| Compound | Theory | Remark | Result |
|---|---|---|---|
| mercuric fluoride (111) on top of barium carbonate (100) | r²SCAN+rVV10 | - | work of separation W_sep 0.80 J/m^2; shortest interfacial contact distance 2.11 Å; interface dipole potential 0.32 eV |
| P63/mmc Hf(10-10) on Pm-3m Sr3BiN(110) | r²SCAN+rVV10 | - | shortest interfacial contact distance 3.21 Å; interface dipole potential 2.20 eV |
| cobalt monosilicide (100) on top of boron carbide (010) | r²SCAN+rVV10 | - | shortest interfacial contact distance 1.81 Å; interface dipole potential -0.23 eV |
| Hf0.9Si0.1O2/Ge7Sn heterojunction | r²SCAN | a learned potential made the glass; this method failed its lab check | gate insulator density ρ_ins 8.129 g/cm^3; high-frequency dielectric constant of the insulator 3.819 |
| amorphous Y0.6Dy0.4O1.29N0.14 on GaN | r²SCAN | a learned potential made the glass | gate insulator density ρ_ins 6.082 g/cm^3; high-frequency dielectric constant of the insulator 4.001 |
| B0.8Si0.2O1.6/Si3Ge heterojunction | r²SCAN with hybrid band edges | a learned potential made the glass; this method failed its lab check | conduction band offset (B0.8Si0.2O1.6 relative to Si3Ge) 4.033 eV; valence band offset (hole barrier) 5.435 eV |
| Er3Si5 deposited on zinc telluride (001) | r²SCAN | - | interface energy per unit area 0.19 J/m^2 |
| Pnma Ca3SiO(110) on P63/mmc MoS2(0001) | r²SCAN+rVV10 with HSE06 band edges | - | valence band offset (Ca3SiO relative to MoS2) 1.29 eV; conduction band offset (Ca3SiO relative to MoS2) 0.39 eV |